DFT results

Calculations on monoclinic NbB4 (C2/m, no. 12) with PBEsol yield a bulk modulus of 255 GPa.